With r2SCAN, we obtain for a free-standing 0.68 nm thick (110) film of WSi2 in I4/mmm (3 atomic layers, with 5.6 Cl atoms/nm² adsorbed in an ordered layer on the top face) (remark: not checked against measurements; magnetic here, unlike the bulk, perhaps spuriously) an adsorption energy per Cl atom relative to ½ Cl₂ (negative = bound, no ZPE) of -2.20 eV. Calculations on the H-loss channel forming SiHF₂⁻ in DEA to gaseous SiH₂F₂ with B2GP-PLYP-D3(BJ)//ωB97X-D3(BJ) (remark: not checked against measurements) yield a thermochemical threshold at 0 K of 2.40 eV.